Computed values

| Crystal | Functional | Remark | log10(kf/s⁻¹) at 200 °C, per site at unit coverages | log10(kf/s⁻¹) at 300 °C, per site at unit coverages | log10(kf/s⁻¹) at 400 °C, per site at unit coverages |
|---|---|---|---|---|---|
| surface reaction AlH₃(ads) + ScBr₃(ads) → AlH₃Br(ads) + ScBr₂(ads) on Al/Sc-terminated Al₃Sc(111) | harmonic transition-state theory on r²SCAN+rVV10//rev-vdW-DF2 | the same calculation in rev-vdW-DF2 missed its lab check on barriers; the saddle is only one stage's, and another may be higher; DFT didn't follow the whole path | -0.2 | 2.2 | 4.0 |